{"formula": "hydroxylated α-cristobalite SiO2(101) (single silanols, 4.9 OH/nm²)", "case": "Cl atom (in Cl2HMoO2; bonded to Mo; accepting an H bond from O; one of 2 alike) of the adsorbed product of the step O-MoOCl3* + H2O → O-MoOCl2(OH)* + HCl (earlier: MoOCl4 binds at O-H and loses Cl as HCl), θ = 0.61 nm⁻²", "xc": "r2SCAN ΔSCF on r2SCAN+rVV10 geometries", "remark": "not checked against measurements; the product may have lower forms", "ΔEB(Cl 2p3/2) relative to Mo-bonded Cl in MoOCl4 gas [eV]": -1.39, "ΔBE_initial(Cl 2p3/2) vs. Cl bonded to Mo in MoOCl4(g) [eV]": -1.06, "final-state term of ΔBE(Cl 2p3/2) vs. gas-phase MoOCl4 (reference Cl bonded to Mo) [eV]": -0.33}
{"formula": "Al2O3(0001) (α phase, clean surface)", "case": "Cl atom (bonded to Zr, and to Al of the surface; Cl-Zr 2.58 Å, Cl-surface Al 2.29 Å) of intact adsorbed ZrCl4, θ = 0.73 nm⁻²", "xc": "HSE06 ΔSCF on r2SCAN+rVV10 geometries", "remark": "not checked against measurements", "ΔEB(Cl 2p3/2) relative to Zr-bonded Cl in ZrCl4 gas [eV]": -0.91}
{"formula": "hydroxylated m-HfO2(-111) with terminal and bridging OH coverages of 2.3 and 2.3 nm⁻²", "case": "Cl atom (in Cl3Hf; bonded to Hf, and to Hf of the surface; Cl-Hf 2.50 Å, Cl-surface Hf 2.69 Å) of the adsorbed product of the step O-H* + HfCl4 → O-HfCl3* + HCl, θ = 0.76 nm⁻²", "xc": "PBEsol ΔSCF on r2SCAN+rVV10 geometries", "remark": "not checked against measurements; the product may have lower forms", "ΔEB(Cl 2p3/2) relative to Hf-bonded Cl in HfCl4 gas [eV]": -2.21}
{"formula": "pristine iridium (111) substrate", "case": "Cl atom (in Cl3Ge; bonded to Ge, and to Ir of the surface; one of 2 alike) of reacted GeCl4 (split into Cl3Ge (on Ir) and Cl (on Ir)), θ = 0.98 nm⁻²", "xc": "r2SCAN ΔSCF on r2SCAN+rVV10 geometries", "remark": "not checked against measurements; other products may be lower", "Cl 2p3/2 core-electron binding energy shift (ΔCEBE) relative to Cl bound to Ge in an isolated GeCl4 molecule once the adsorbate-free substrate's work function is added [eV]": -2.39, "ΔBE_initial(Cl 2p3/2) vs. Cl bonded to Ge in GeCl4(g), with Φ of the adsorbate-free surface added [eV]": 0.54, "final-state component ΔE_final of the Cl 2p3/2 shift from Cl bonded to Ge in GeCl4 gas, after addition of the work function of the surface without adsorbate [eV]": -2.93}